First-principles data

Crystal, Case, Theory, Remark, Isotropic hyperfine parameter a for ²⁷Al [MHz], b(²⁷Al) = (A∥ − A_iso)/2 [MHz]
w-AlN, "Si_Al–V_Al, charge 0, spin 1, about C1 symmetry, nucleus: Al with 4 N at 1.86 to 1.92 Å, 5.03 Å from the atom with the most spin", r²SCAN on HSE06 geometries, the isotropic part lacks core polarization, -14.8, 0.51